DFT results

BiIn2Ni8 [P4/mmm], Au_Ni (site 2 of 3), 1 in every 32 substituted by HSEsol => DOS near EF (about ±0.4 eV) 0.515 states/eV per atom
CoNi2Pd(110) surface [P4/mmm], 5.4 Å slab by HSE06 => computed band-gap energy 0.00 eV